According to DFT-PBEsol, intermetallic Co₅In₂Ni (#160) (biaxially strained by +2% in the (101̄0) plane) has a magnetic moment per atom of 1.05 Bohr magnetons per atom.

At the PBE+U level, NaMnSnO4 (Cmcm) shows a magnetic moment per atom of 0.57 Bohr magnetons per atom.